DFT results

According to LAK on r2SCAN geometries, an In atom (neighbours O at 2.15, 2.28, 2.29, 2.29 and 2.35 Å; H at 1.73 Å; nearest metal Ga at 3.16 Å; 1.73 Å from the defect) at interstitial H (charge -1; as H on metal; nearest metals In at 1.7 Å, Ga at 2.4 Å, Ga at 2.9 Å, In at 2.9 Å and In at 3.2 Å) in amorphous In-Ga-Zn oxide (In:Ga:Zn = 3:1:1) (remark: such values missed their lab check, which had only other elements; a learned potential made the glass; usually not the lowest form at this charge) has a ¹¹⁵In C_Q of -323 MHz and an electric field gradient asymmetry parameter of 0.21.
According to HSE06 on r2SCAN geometries, an In atom (bonded to 6 O; 3.44 Å from the defect) at an O vacancy with one H 6.8 Å away (charge +1; as H on metal; the missing O was bonded to 2 In, 1 Ga and 1 Zn; the metals nearest to the vacant site are Zn at 1.9 Å, In at 1.9 Å, Ga at 2.3 Å, In at 2.5 Å and In at 3.4 Å) in amorphous oxide with a metal composition of In:Ga:Zn = 3:2:1 (remark: such values missed their lab check, which had only other elements; a learned potential made the glass; includes a lasting rearrangement of the glass) has a ¹¹⁵In C_Q of 197 MHz.
At the HSE06 on r2SCAN geometries level, an In atom (neighbours O at 1.99, 2.02, 2.07 and 2.08 Å; nearest metal In at 3.25 Å; 2.17 Å from the defect) at an O vacancy (charge +2; the missing O was bonded to 3 In; nearest metals In at 1.9 Å, In at 2.0 Å, In at 2.2 Å, In at 3.7 Å and In at 3.9 Å) in amorphous indium zinc oxide with an atomic In:Zn ratio of 5:1 (remark: such values missed their lab check, which had only other elements; a learned potential made the glass) shows a ¹¹⁵In C_Q of 311 MHz and an electric field gradient asymmetry parameter of 0.76.
According to r2SCAN with semicore states, an In atom (bonded to 6 O at 2.13 to 2.27 Å) in amorphous indium zinc oxide with an atomic In:Zn ratio of 2:1 (melt-quench model no. 6, without defects) (remark: such values missed their lab check, which had only other elements; a learned potential made the glass) has a ¹¹⁵In C_Q of 144 MHz.
According to LAK on r2SCAN geometries, an In atom (bonded to 5 O; 3.34 Å from the defect) at an O vacancy (charge +2; the missing O was bonded to 3 In and 1 Zn; nearest metals Zn at 2.1 Å, In at 2.5 Å, In at 2.6 Å, In at 2.8 Å and Zn at 3.1 Å) in amorphous oxide with a metal composition of In:Ga:Zn = 5:1:3 (remark: such values missed their lab check, which had only other elements; a learned potential made the glass; includes a lasting rearrangement of the glass) has a ¹¹⁵In C_Q of 159 MHz.
At the LAK on r2SCAN geometries level, an In atom (bonded to 5 O; 3.24 Å from the defect) at interstitial H (charge +1; as a hydroxyl; nearest metals Ga at 2.3 Å, Ga at 2.6 Å, In at 2.7 Å, Zn at 3.2 Å and In at 3.2 Å) in amorphous oxide with a metal composition of In:Ga:Zn = 4:1:1 (remark: such values missed their lab check, which had only other elements; a learned potential made the glass) shows a ¹¹⁵In C_Q of 114 MHz.
At the HSE06 on r2SCAN geometries level, an In atom (bonded to 6 O; to 5 O without the defect; 3.42 Å from the defect) at an O vacancy holding two H (charge +2; as one H on metal and a hydroxyl; the missing O was bonded to 3 In; nearest metals In at 2.2 Å, In at 2.3 Å, In at 2.4 Å, In at 3.2 Å and In at 3.2 Å) in amorphous In2O3 (remark: such values missed their lab check, which had only other elements; a learned potential made the glass) shows a ¹¹⁵In C_Q of 301 MHz.
According to HSE06 on r2SCAN geometries, an In atom (bonded to 5 O; 3.51 Å from the defect) at an O vacancy holding one H (charge -1; as H on metal; the missing O was bonded to 2 In and 1 Ga; nearest metals Ga at 1.8 Å, In at 2.0 Å, In at 2.4 Å, In at 3.4 Å and In at 3.5 Å) in amorphous indium gallium oxide with an atomic In:Ga ratio of 2:1 (remark: such values missed their lab check, which had only other elements; a learned potential made the glass; it may ionize in a larger cell; metals trap two of the electrons, and in HSE06 such forms are almost never as stable as charge +1; includes a lasting rearrangement of the glass) has a ¹¹⁵In C_Q of 310 MHz.
At the LAK on r2SCAN geometries level, an In atom (with a share of the trapped electrons; neighbours O at 2.17, 2.17, 2.21 and 2.22 Å; nearest metal In at 2.96 Å; 1.8 Å from the defect) at an O vacancy holding one H (charge -1; as H on metal; the missing O was bonded to 3 In; nearest metals In at 1.8 Å, In at 2.2 Å, In at 2.2 Å, In at 2.9 Å and In at 3.6 Å) in amorphous oxide with a metal composition of In:Ga:Zn = 10:1:1 (remark: such values missed their lab check, which had only other elements; a learned potential made the glass; it may ionize in a larger cell; metals trap two of the electrons, and in HSE06 such forms are almost never as stable as charge +1) shows a ¹¹⁵In C_Q of 258 MHz and an electric field gradient asymmetry parameter of 0.72.
At the HSE06 on r2SCAN geometries level, an In atom (neighbours O at 2.05, 2.17, 2.20, 2.22 and 2.26 Å; nearest metal Zn at 3.29 Å; 2.57 Å from the defect) at interstitial H (charge +1; as a hydroxyl; nearest metals In at 2.5 Å, In at 2.6 Å, Ga at 2.6 Å, Zn at 2.7 Å and In at 2.7 Å) in amorphous oxide with a metal composition of In:Ga:Zn = 2:1:3 (remark: such values missed their lab check, which had only other elements; a learned potential made the glass) shows a ¹¹⁵In C_Q of -273 MHz and an electric field gradient asymmetry parameter of 0.85.
According to r2SCAN with semicore states, an In atom (bonded to 6 O at 2.07 to 2.39 Å) in amorphous In-Zn oxide (In:Zn = 1:1) (defect-free, quenched sample 7) (remark: such values missed their lab check, which had only other elements; a learned potential made the glass) has a ¹¹⁵In C_Q of 180 MHz.
According to LAK on r2SCAN geometries, an In atom (bonded to 6 O; 3.58 Å from the defect) at an O vacancy (charge 0; the missing O was bonded to 1 In and 2 Ga; nearest metals Ga at 1.3 Å, In at 1.9 Å, Ga at 2.0 Å, Zn at 3.3 Å and Ga at 3.4 Å) in amorphous oxide with a metal composition of In:Ga:Zn = 1:4:1 (remark: such values missed their lab check, which had only other elements; a learned potential made the glass) has a ¹¹⁵In C_Q of 173 MHz.
At the HSE06 on r2SCAN geometries level, an In atom (bonded to 6 O and 1 H; to 6 O without the defect; 2.02 Å from the defect) at an O vacancy with one H 3.2 Å away (charge -1; as H on metal; the missing O was bonded to 1 In and 2 Ga; the metals nearest to the vacant site are In at 1.7 Å, Ga at 1.7 Å, Ga at 2.2 Å, Ga at 2.6 Å and Ga at 3.5 Å) in amorphous In-Ga oxide (In:Ga = 1:1) (remark: such values missed their lab check, which had only other elements; a learned potential made the glass; metals trap two of the electrons, and in HSE06 such forms are almost never as stable as charge +1; includes a lasting rearrangement of the glass) shows a ¹¹⁵In C_Q of -97 MHz.
According to LAK on r2SCAN geometries, an In atom (bonded to 4 O at 2.02 to 2.10 Å) in amorphous indium gallium oxide with an atomic In:Ga ratio of 1:2 (melt-quench model no. 7, without defects) (remark: such values missed their lab check, which had only other elements; a learned potential made the glass) has a ¹¹⁵In C_Q of -284 MHz.
At the DFT-r2SCAN level, an In atom (bonded to 5 O; 3.28 Å from the defect) at interstitial H (charge -1; as H on metal; nearest metals Zn at 1.6 Å, In at 2.0 Å, In at 3.3 Å, In at 3.3 Å and Zn at 3.4 Å) in amorphous oxide with a metal composition of In:Ga:Zn = 5:1:6 (remark: such values missed their lab check, which had only other elements; a learned potential made the glass; usually not the lowest form at this charge; the sign means little, as η is near 1) shows a ¹¹⁵In C_Q of -236 MHz and an electric field gradient asymmetry parameter of 0.97.
At the HSE06 on r2SCAN geometries level, an In atom (bonded to 5 O; 3.29 Å from the defect) at an O vacancy (charge +2; the missing O was bonded to 4 In; nearest metals In at 2.2 Å, In at 2.4 Å, In at 2.7 Å, In at 2.7 Å and In at 3.3 Å) in amorphous indium gallium oxide with an atomic In:Ga ratio of 3:1 (remark: such values missed their lab check, which had only other elements; a learned potential made the glass; includes a lasting rearrangement of the glass) shows a ¹¹⁵In C_Q of 155 MHz.
At the HSE06 on r2SCAN geometries level, an In atom (bonded to 5 O; 3.51 Å from the defect) at an O vacancy holding one H (charge -1; as H on metal; the missing O was bonded to 1 In, 1 Ga and 1 Zn; nearest metals Ga at 1.5 Å, In at 1.8 Å, Zn at 2.1 Å, In at 3.6 Å and In at 3.6 Å) in amorphous In-Ga-Zn oxide (In:Ga:Zn = 2:1:1) (remark: such values missed their lab check, which had only other elements; a learned potential made the glass; it may ionize in a larger cell; metals trap two of the electrons, and in HSE06 such forms are almost never as stable as charge +1) shows a ¹¹⁵In C_Q of 188 MHz.
According to HSE06 on r2SCAN geometries, an In atom (bonded to 4 O; to 5 O without the defect; 3.70 Å from the defect) at an O vacancy with two H 4.0 and 5.8 Å away (charge +2; as one H on metal and a hydroxyl; the missing O was bonded to 3 Ga; the metals nearest to the vacant site are Ga at 2.1 Å, Ga at 2.2 Å, Ga at 2.6 Å, Ga at 2.8 Å and Ga at 3.0 Å) in amorphous indium gallium oxide with an atomic In:Ga ratio of 1:5 (remark: such values missed their lab check, which had only other elements; a learned potential made the glass; includes a lasting rearrangement of the glass) has a ¹¹⁵In C_Q of 204 MHz.
According to LAK on r2SCAN geometries, an In atom (bonded to 5 O at 2.02 to 2.59 Å) in amorphous oxide with a metal composition of In:Ga:Zn = 1:3:2 (melt-quench model no. 6, without defects) (remark: such values missed their lab check, which had only other elements; a learned potential made the glass) has a ¹¹⁵In C_Q of -235 MHz.
At the LAK on r2SCAN geometries level, an In atom (bonded to 6 O at 2.10 to 2.52 Å) in amorphous In-Zn oxide (In:Zn = 1:3) (defect-free, quenched sample 5) (remark: such values missed their lab check, which had only other elements; a learned potential made the glass) shows a ¹¹⁵In C_Q of 114 MHz.